DFT results

compound, case, theory, remark, result
hydroxylated m-HfO2(001) slab with 7.6 bridge-bonded OH per nm² of surface, "C atom (in C11H24HfN3; bonded to 3 H and N; C-N 1.47 Å; one of 2 alike) of reacted HfCp(NMe2)3 (turned into C11H24HfN3 (with H from the slab, on Hf and O)), coverage 0.95 per nm²", HSE06 ΔSCF on r²SCAN+rVV10 geometries, "its lab check passed, but had no case like this; other products may be lower", "C 1s binding energy (referenced to the vacuum level of the adsorbate-free surface, calibrated to one measured line) 290.44 eV"
bare anatase TiO2(101), "C atom (bonded to 2 H, O and C) of intact adsorbed EtOH, coverage 0.86 per nm²", HSE06 ΔSCF on r²SCAN+rVV10 geometries, -, "C 1s binding energy (referenced to the vacuum level of the adsorbate-free surface, calibrated to one measured line) 292.26 eV"
(0001) surface of β-Si3N4 with NH2 and NH coverages of 6.0 and 6.0 nm⁻², "C atom (in a molecule with no bond to the surface; bonded to N and 3 C) of intact adsorbed Ta(NtBu)(NEt2)3, coverage 0.67 per nm²", r²SCAN ΔSCF on r²SCAN+rVV10 geometries, "its lab check passed, but had no case like this", "C 1s binding energy (referenced to the vacuum level of the adsorbate-free surface, calibrated to one measured line) 290.08 eV"
bare Ir(111), "C atom (in C11H10Co2O5; bonded to H, C and 2 Co) of the adsorbed product of the step CCTBA → CO* + C11H10Co2O5* (CCTBA dissociates at its Co-C bond), coverage 0.98 per nm²", RPBE ΔSCF on r²SCAN+rVV10 geometries, "its lab check passed, but had no case like this; the product may have lower forms; a charge-transfer final state, so the main line may lie higher", "C 1s binding energy (referenced to the Fermi level, calibrated to one measured line) 283.41 eV"